DFT results

Within MACE-MPA-0 (machine-learned potential), MgCd2Cu3O6 (P3m1) is found to have an atomic volume of 13.1 Å^3/atom.
Within MACE-MPA-0 (machine-learned potential), ordered InP0.25Sb0.75 (Pmm2, no. 25) (+1.2% uniaxial strain along [001]) is found to have an atomic volume of 33.5 Å^3/atom.